Calculated properties

At the HSE06 level, Y3Sc2SiTe5 in C2/m (remark: doubtful: it includes the strain energy of another functional's geometry) shows a mixing enthalpy with respect to C2/m Sc5SiTe5 and C2/m Y5SiTe5 of 12.26 meV atom⁻¹.